Task: estimate the PBEsol result for ordered In0.5Ga0.5Se (I222).
Answer: lattice constant a 6.478 Å, lattice constant b 7.738 Å, lattice constant c 7.798 Å, density 5.821 g/cm³, mean distance to the nearest neighbour 2.659 Å and shortest distance from Ga to its first shell of neighbours 2.443 Å